Crystal & Case & Method & Remark & net per-cycle Ru growth at 200 °C [atoms/nm²] \\
\hline
thermal ALD cycle Ru(chd)(CO)₃ / purge / O₃ / purge for Ru on Ru(0001) & doses: 10 Pa for 2 s then 100 Pa for 10 s, with 5 s purges, chd: 1,3-cyclohexadiene & a mean-field microkinetic model on RPBE//rev-vdW-DF2 (worse than guessing on published processes) & this model missed its lab check; the model has no sink for the precursor's carbon, so any that stays limits growth; unlimited, CVD-like growth from an endless supply of gas & 160 \\